First-principles data

crystal, space group, system, method, remark, result
InSc2YN4, #139, -, PET-MAD-S 1.6 (machine-learned potential), -, Hill-averaged shear modulus GH 122.5 GPa; Hill-averaged Young's modulus 300.2 GPa; second-order elastic constant C11 331.0 GPa; second-order elastic constant C12 93.04 GPa; second-order elastic constant C13 113.6 GPa; second-order elastic constant C33 337.6 GPa
Ga4NAs2P, P3m1, -, PBEsol, without LO-TO splitting, top zone-centre optical mode 580 cm^-1
Mo2MnS2Se4, P3m1, -, PBEsol+SOC, not the ground state, calculated bandgap 0.00 eV
half-Heusler IrTiSb, -, at a pressure of 2 GPa, vdW-DF-cx, without LO-TO splitting, top zone-centre optical mode 235 cm^-1